First-principles data

EAM (force field) run on tetragonal Fe-Pt-Pd compound Fe2PtPd (space group P4/mmm), -2% biaxial strain parallel to (100) finished: E_strained − E_unstrained = 5.995 meV atom⁻¹, average in-plane stress (tensile positive) = -3.821 GPa
DFT (PBE) run on trigonal ordered Ge0.625Si0.375 (space group P3m1), +3% biaxial strain parallel to (0001) finished: strain perpendicular to the (0001) plane = -0.946 %
DFT (PBEsol) run on monoclinic Ni-Au-Sn compound Ni3Au3Sn2 (space group Pm) finished: volume = 15.5 A^3/atom
revTPSS run on orthorhombic ordered Zr0.5Ti0.5O2 (space group Pmmn) (remark: doubtful) finished: hole effective mass (harmonic mean over directions) = 1.130 m_0
DFT (r2SCAN) run on monoclinic Ge6Sn2Se7Te (space group Pm), +3% biaxial strain parallel to (001) finished: volume = 24.8 A^3/atom
TASK run on AlVO4 (space group I-4m2), +0.5% biaxial strain in the (100) plane finished: theoretical band gap = 0.99 eV
DFT (PBEsol) run on hexagonal titanium orthosilicate (space group P6_3) finished: me* = 2.77 m_0
PBE+D3(BJ) run on trigonal Sn3V2S8Se2 (space group P3m1), -3% biaxial strain parallel to (0001) finished: theoretical band gap = 0.00 eV